Simulation summary

| formula | symmetry | system | functional | remark | result |
|---|---|---|---|---|---|
| tetragonal Ba<sub>5</sub>Ge<sub>2</sub>Bi | I4/mcm | - | r2SCAN | - | formation energy -0.83 eV/atom |
| CsLiCl2 | P-4m2 | - | r²SCAN+rVV10 | - | density 3.24 g/cm³; energy above competing phases 21 meV/atom; cohesive energy 3.47 eV/atom |
| monoclinic PtI<sub>3</sub>Cl | Cc | - | r²SCAN+rVV10 | - | density 6.27 g/cm³; cohesive energy 2.64 eV/atom |
| monoclinic RhRu<sub>2</sub>Sb<sub>3</sub>S<sub>3</sub> | Pc | - | PBE | - | volume 19.1 Å³/atom |
| triclinic Cs<sub>12</sub>Ag<sub>6</sub>F<sub>19</sub> | P-1 | - | r2SCAN | the magnetic order is undecided | magnetic moment 0.03 μB/atom |
| cubic RaZrS<sub>3</sub> | Pm-3m | - | HSE06 | - | calculated band gap 1.28 eV |
| trigonal Cs<sub>6</sub>Fe<sub>4</sub>O<sub>7</sub>Te<sub>2</sub> | P-3m1 | - | r²SCAN+rVV10 | - | volume 23.8 Å³/atom |
| Cs2Zn3TeS3 | C2 | - | HSEsol | - | calculated least direct gap 3.36 eV; calculated band gap with spin-orbit coupling 3.23 eV; density 4.60 g/cm³; energy above competing phases 33 meV/atom |
| orthorhombic Ba<sub>3</sub>Zr<sub>2</sub>O<sub>5</sub>(O<sub>2</sub>)<sub>2</sub> | Immm | - | r²SCAN+rVV10 | - | magnetic moment 0.00 μB/atom |
| cubic CsYbCl<sub>3</sub> | Pm-3m | - | HSE06 | - | calculated least direct gap 3.10 eV |
| monoclinic Lu<sub>2</sub>ThS<sub>4</sub> | P2/m | - | PBEsol, Reuss's bound at 300 K | - | Reuss bulk modulus at 300 K by PBEsol 76 GPa |
| monoclinic Y<sub>2</sub>NiGe<sub>2</sub> | C2/m | - | PBEsol | - | magnetic moment 0.00 μB/atom |
| TaWB2 | Amm2 | - | r2SCAN | - | density 14.91 g/cm³; energy above competing phases -7 meV/atom; cohesive energy 7.72 eV/atom; states at Fermi level 0.33 per eV per atom |
| CeIr5Si2 | Immm | - | r2SCAN | - | calculated band gap 0.00 eV |
| ThRu3B2 | P6/mmm | (10-11) surface | r2SCAN | - | surface energy 2.13 J/m2 |
| monoclinic NaGeAsO<sub>5</sub> | C2/c | - | r2SCAN | - | volume 10.8 Å³/atom |